Task: estimate the PBEsol result for PbSi4C5 (I-4, #82).
Answer: incompressibility 194 GPa

Q: What does PET-OMat-S (machine-learned potential) give for IrNi3Si2 (P-3m1)?
A: The incompressibility is 228 GPa.

Q: What does MACE-MPA-0 (machine-learned potential) give for HfNb2TiSi4 (R3m, #160)?
A: The incompressibility is 122 GPa.

Q: What does PBE give for SrSi2 (P-3m1, #164)?
A: The incompressibility is 55 GPa.
Experimentally, SrSi2 (SrSi2 type, P4332) has a bulk modulus of 50.3 GPa.

Task: estimate the PET-OMat-S (machine-learned potential) result for AuCuI2 (R3m).
Answer: incompressibility 35 GPa

Q: What does r²SCAN give for Ga3NAs2 (I-4m2)?
A: The incompressibility is 93 GPa.

Q: What does PBEsol give for B2 ScAl (Pm-3m)?
A: The incompressibility is 81 GPa.

Task: estimate the SevenNet-l3i5 (machine-learned potential) result for MgZnGe2O6 (C2/c, #15).
Answer: incompressibility 61 GPa

Task: estimate the MACE-MPA-0 (machine-learned potential) result for Cd5Zn2SSe6 (R3m).
Answer: incompressibility 45 GPa

Q: What does SevenNet-l3i5 (machine-learned potential) give for MgCo6Ga6 (P6/mmm, #191)?
A: The incompressibility is 145 GPa.

Task: estimate the PET-OMat-S (machine-learned potential) result for FePdB2 (Imma, #74).
Answer: incompressibility 242 GPa

Task: estimate the PET-OMat-S (machine-learned potential) result for CsCl-type MnHg (Pm-3m, #221) (remark: not the ground state).
Answer: incompressibility 81 GPa

Q: What does r²SCAN give for Ni (Fm-3m, #225)?
A: The incompressibility is 219 GPa.
Experimentally, it has a bulk modulus of 180 GPa (fcc).

Task: estimate the SevenNet-l3i5 (machine-learned potential) result for LuScTa2O8 (P2, #3).
Answer: incompressibility 160 GPa

Q: What does PBEsol+D3(BJ) give for Na2HCl (R-3m, #166)?
A: The incompressibility is 27 GPa.

Q: What does PET-OMat-S (machine-learned potential) give for MgAg2Al (Fm-3m, #225)?
A: The incompressibility is 78 GPa.